Simulation summary

Q: What does r2SCAN give for SrYAlTiO6 (space group R3, no. 146)?
A: The calculated band gap is 3.66 eV.